{"compound": "amorphous InGaZnO4 (cooled at 270 K/ps)", "system": "defect-free, quenched sample 6", "method": "HSE06 ΔSCF on r²SCAN geometries", "remark": "such values missed their lab check; a learned potential made the glass", "change in the mean binding-energy difference O 1s less In 3d (relative to crystalline In2O3) [eV]": 0.16, "change in the mean binding-energy difference O 1s less Ga 2p (relative to crystalline β-Ga2O3) [eV]": -0.35, "change in the mean binding-energy difference O 1s less Zn 2p (relative to crystalline ZnO) [eV]": -0.26}